scandium hafnium nitride Sc4HfN4 (space group R-3m, no. 166), (10-11) facet, film thickness 11.0 Å | DFT (r2SCAN) | work function 3.4 eV
nickel tin antimonide Ni8Sn2Sb (space group Immm, no. 71), (001) facet, film thickness 5.5 Å | N12 | work function 4.2 eV
niobium telluride Nb5Te (space group Cmmm, no. 65), (010) facet, film thickness 13.7 Å | r2SCAN+SOC | work function 4.9 eV
Mg-Pd-Ga compound MgPdGa (space group I4mm, no. 107), (100) facet, film thickness 4.9 Å | DFT (r2SCAN) | work function 4.0 eV
silver tin manganese telluride AgSnMnTe3, (001)-oriented film, slab thickness of about 9 Å, surface indexed in the ordered cell | hybrid DFT (HSE06) (remark: doubtful) | work function 5.0 eV
Ba-Mg-Pt-Al compound BaMgPt2Al (space group I-4m2, no. 119), (100) facet, film thickness 6.4 Å | DFT (LDA) | work function 3.3 eV
As2 Ba1 O8 V1 (100) (space group C2/m, no. 12), film thickness 12.3 Å | DFT (r2SCAN) | work function 6.5 eV
CaYRh4Sn2 (space group P-6m2), (11-20) surface, 8.9 Å film | HSE12 | work function 3.8 eV